DFT results

DFT-PBEsol predicts that SiGe4C3 (I-42m) (+1.5% biaxial strain in the (100) plane) (remark: doubtful: the gap is so narrow that the bands may be inverted) has a directionally averaged hole effective mass (harmonic mean) of 0.230 m₀.
DFT-r2SCAN predicts that FrCsAu6Se4 (C2/m) (+1.6% biaxial strain in the (010) plane) (remark: doubtful: it relaxed to a cell whose proportions differ from the given one's by over 8%) has a directionally averaged hole effective mass (harmonic mean) of 0.593 m₀, an E(ε) − E(0) of 0.735 meV atom⁻¹ and an average in-plane stress (tensile positive) of 0.257 GPa.
r2SCAN+D3(BJ)+SOC predicts that C5H7Br2N5 (Pnma) (remark: doubtful) has a directionally averaged hole effective mass (harmonic mean) of 2.403 m₀.
SOGGA11 predicts that C12H8AgN5O3 (C2) has a directionally averaged hole effective mass (harmonic mean) of 4.965 m₀.
DFT-PBEsol predicts that Ba2VInAl2S8 (P-42m) (remark: doubtful: the gap is so narrow that the bands may be inverted) has a directionally averaged hole effective mass (harmonic mean) of 0.915 m₀.
TASK gives AuS2Cl (C2221) a directionally averaged hole effective mass (harmonic mean) of 1.471 m₀.
mBJ gives CdTiSO6 (P-31c) a directionally averaged hole effective mass (harmonic mean) of 1.792 m₀.
WC gives Li2AgF3 (P-3m1) (remark: doubtful) a directionally averaged hole effective mass (harmonic mean) of 2.872 m₀.
DFT-PBEsol predicts that Cs3RhF6 (C2/m) (-1% uniaxial strain along [010]) (remark: doubtful) has a directionally averaged hole effective mass (harmonic mean) of 9.091 m₀.
r2SCAN+D3(BJ) predicts that C10H12P2O4 (P-1) (at 1 GPa) has a directionally averaged hole effective mass (harmonic mean) of 1.823 m₀.
r2SCAN+rVV10 predicts that WTe2 (P-6m2) (-1% biaxial strain in the (0001) plane) has a directionally averaged hole effective mass (harmonic mean) of 0.612 m₀, an E(ε) − E(0) of 2.597 meV atom⁻¹ and an average in-plane stress (tensile positive) of -1.576 GPa.
DFT-PBEsol predicts that Rb2PdF3I (Amm2) (remark: doubtful) has a directionally averaged hole effective mass (harmonic mean) of 0.919 m₀.
optB88-vdW predicts that ordered Cs0.5Na0.5Br (P4/nmm) has a directionally averaged hole effective mass (harmonic mean) of 1.329 m₀.
BEEF-vdW predicts that C4H4N8 (P21/c) (at 1.5 GPa) (remark: doubtful) has a directionally averaged hole effective mass (harmonic mean) of 4.051 m₀.
SCAN gives calcium orthogermanate (Ama2) a directionally averaged hole effective mass (harmonic mean) of 1.196 m₀.
r2SCAN+D3(BJ) gives Hf4O4TeS3 (Amm2) a directionally averaged hole effective mass (harmonic mean) of 0.420 m₀ and an energy difference ΔE with respect to the I4mm arrangement having 57% dissimilar-atom pairs of 2.885 meV atom⁻¹.